Computed values

| Compound | Theory | Remark | Result |
|---|---|---|---|
| N diffusion along the Σ3(112)[1$\bar{1}$0] symmetric tilt GB in bcc Mo | DFT-PBEsol | the same calculation in r2SCAN missed its lab check | E$_a$ along [1$\bar{1}$0], with any defect formation energy included 1.68 eV; E$_a$ along [11$\bar{1}$], with any defect formation energy included 1.79 eV; change in diffusion activation energy from bulk to boundary (direction of lowest activation energy) 0.88 eV; E$_a$,gb(min) − E$_a$,bulk + ΔE$_{seg}$ -0.56 eV |
| N diffusion in bulk hcp Ru | DFT-PBEsol | the same calculation in r2SCAN missed its lab check | Q$_d$, including any defect formation 1.06 eV |
| Mn migration along the Σ5 (210)[001] symmetric tilt grain boundary in fcc Cu | RPBE | the same calculation in r2SCAN missed its lab check | E$_a$ along [001], with any defect formation energy included 0.87 eV; E$_a$ along [1$\bar{2}$0], with any defect formation energy included 0.90 eV; change in diffusion activation energy from bulk to boundary (direction of lowest activation energy) -0.78 eV; E$_a$,gb(min) − E$_a$,bulk + ΔE$_{seg}$ -0.96 eV |
| Te migration in bulk fcc Ag | RPBE | the same calculation in r2SCAN missed its lab check | Q$_d$, including any defect formation 0.99 eV |